GaZn2Au8 (#12) by r2SCAN meta-GGA => 4p orbital population per Ga atom (occupied states) 2.5, DOS-weighted average of E − EF over occupied Ga 4p states -4.13 eV
Mn2O4H (#26) by r2SCAN+U => 3d orbital population per Mn atom (occupied states) 4.8, mean energy of the filled manganese 3d states measured from the valence band edge -3.89 eV, 2p orbital population per O atom (occupied states) 5.0, mean energy of the filled oxygen 2p states measured from the valence band edge -3.56 eV, 1s orbital population per H atom (occupied states) 0.3, mean energy of the filled hydrogen 1s states measured from the valence band edge -7.26 eV